Simulation summary

At the DD-r2SCAN level, F on O's site in α-quartz SiO2 in P3221 (net spin 1 μB at charge 0 and 0 μB at charge -1, in a metastable form at charge 0) (remark: one charge is never the lowest (negative U); it has rearranged away from the named sites; such values missed their lab check) shows a Franck–Condon relaxation energy in charge state 0 after a vertical transition from charge state -1 of 3.15 eV and a Franck–Condon relaxation energy in charge state -1 after a vertical transition from charge state 0 of 3.18 eV. At the HISS level, an iridium interstitial defect in 4H-carborundum (net spin 0 μB at charge +1 and 1 μB at charge 0) (remark: such values missed their lab check) shows a Franck–Condon relaxation energy in charge state +1 after a vertical transition from charge state 0 of 0.83 eV, a Huang–Rhys factor S for relaxation in charge state +1 from the geometry of charge state 0 of 28, an effective vibrational quantum ħΩ at charge +1 along the generalized coordinate Q between charge states +1 and 0 of 27 meV, a Franck–Condon relaxation energy in charge state 0 after a vertical transition from charge state +1 of 0.57 eV, a Huang–Rhys factor S for relaxation in charge state 0 from the geometry of charge state +1 of 19 and an effective vibrational quantum ħΩ at charge 0 along the generalized coordinate Q between charge states +1 and 0 of 27 meV. According to r²SCAN, a lithium interstitial defect in monoclinic hafnium(IV) oxide in No. 14 (net spin 0 μB at charge +1 and 1 μB at charge 0) (remark: one charge is never the lowest (negative U); from an extrapolated curve; such values missed their lab check) has a Franck–Condon relaxation energy in charge state 0 after a vertical transition from charge state +1 of 0.66 eV and a Huang–Rhys factor S for relaxation in charge state 0 from the geometry of charge state +1 of 19. At the r²SCAN level, an oxygen dopant on a nitrogen site in β-trisilicon tetranitride (on the N site with 3 Si neighbours at a mean 1.73 Å, net spin 1 μB at charge 0 and 0 μB at charge -1) (remark: one charge is never the lowest (negative U); such values missed their lab check) shows a Franck–Condon relaxation energy in charge state 0 after a vertical transition from charge state -1 of 1.21 eV, a Huang–Rhys factor S for relaxation in charge state 0 from the geometry of charge state -1 of 23, an effective vibrational quantum ħΩ at charge 0 along the generalized coordinate Q between charge states 0 and -1 of 47 meV, a Franck–Condon relaxation energy in charge state -1 after a vertical transition from charge state 0 of 1.24 eV, a Huang–Rhys factor S for relaxation in charge state -1 from the geometry of charge state 0 of 23 and an effective vibrational quantum ħΩ at charge -1 along the generalized coordinate Q between charge states 0 and -1 of 48 meV. At the HSE level, a nitrogen dopant on an oxygen site in monoclinic indium gallium zinc oxide in No. 10 (with its cations ordered, on the O site with 3 In + 1 Zn neighbours at a mean 2.12 Å, net spin 1 μB at charge +4 and 2 μB at charge +3, in a metastable form at charge +3) (remark: it has rearranged away from the named sites; one charge is never the lowest (negative U); an unsure charge correction; from an extrapolated curve; such values missed their lab check) shows a Franck–Condon relaxation energy in charge state +3 after a vertical transition from charge state +4 of 0.79 eV and a Huang–Rhys factor S for relaxation in charge state +3 from the geometry of charge state +4 of 35. At the DD-r2SCAN level, interstitial Ta in diamond cubic Si in Fd-3m (net spin 2 μB at charge +1 and 1 μB at charge 0) (remark: the spin is unsure; such values missed their lab check) shows a Franck–Condon relaxation energy in charge state +1 after a vertical transition from charge state 0 of 0.08 eV, a Huang–Rhys factor S for relaxation in charge state +1 from the geometry of charge state 0 of 3.3, an effective vibrational quantum ħΩ at charge +1 along the generalized coordinate Q between charge states +1 and 0 of 24 meV, a Franck–Condon relaxation energy in charge state 0 after a vertical transition from charge state +1 of 0.08 eV, a Huang–Rhys factor S for relaxation in charge state 0 from the geometry of charge state +1 of 3.2 and an effective vibrational quantum ħΩ at charge 0 along the generalized coordinate Q between charge states +1 and 0 of 25 meV. At the r²SCAN level, a sodium dopant on a gallium site in gallium mononitride (net spin 1 μB at charge -1 and 0 μB at charge -2) (remark: such values missed their lab check) shows a Franck–Condon relaxation energy in charge state -1 after a vertical transition from charge state -2 of 0.24 eV, a Huang–Rhys factor S for relaxation in charge state -1 from the geometry of charge state -2 of 4.9, an effective vibrational quantum ħΩ at charge -1 along the generalized coordinate Q between charge states -1 and -2 of 29 meV, a Franck–Condon relaxation energy in charge state -2 after a vertical transition from charge state -1 of 0.39 eV, a Huang–Rhys factor S for relaxation in charge state -2 from the geometry of charge state -1 of 7.9 and an effective vibrational quantum ħΩ at charge -2 along the generalized coordinate Q between charge states -1 and -2 of 40 meV. According to DD-r2SCAN, Ca on Al's site in wurtzite AlN in P63mc (net spin 1 μB at charge 0 and 0 μB at charge -1) (remark: such values missed their lab check) has a Franck–Condon relaxation energy in charge state 0 after a vertical transition from charge state -1 of 0.82 eV, a Huang–Rhys factor S for relaxation in charge state 0 from the geometry of charge state -1 of 14, an effective vibrational quantum ħΩ at charge 0 along the generalized coordinate Q between charge states 0 and -1 of 49 meV, a Franck–Condon relaxation energy in charge state -1 after a vertical transition from charge state 0 of 0.90 eV, a Huang–Rhys factor S for relaxation in charge state -1 from the geometry of charge state 0 of 15 and an effective vibrational quantum ħΩ at charge -1 along the generalized coordinate Q between charge states 0 and -1 of 53 meV.